DFT results

VMoSb4 [Cm], W-for-Mo substitution, 1-in-6 replacement; hybrid DFT (HSE06); substitution energy 0.72 eV
TlBr [P63/mmc], Hg substituting for Tl, 1 in 18; r2SCAN+rVV10; substitution energy 1.80 eV